First-principles data

crystal & system & method & remark & most stable charge state for E_F at the bixbyite In2O3 VBM [e] & thermodynamically stable charge state q at E_F = E_c of bixbyite In2O3 [e] \\
\hline
interstitially incorporated O close to where an amorphous Al2O3 film meets bixbyite-phase In2O3(001) & interface 2, depth 1.9 Å into a-Al2O3, CN(Al) = 2 and CN(In) = 1 for charge +2, CN(Al) = 4 for charge -2 & HISS & one site in one model; shallow levels aren't counted; the defect moves or rebonds away from this site; its depth differs with its charge; a lower state of another sort isn't counted & 2 & -2 \\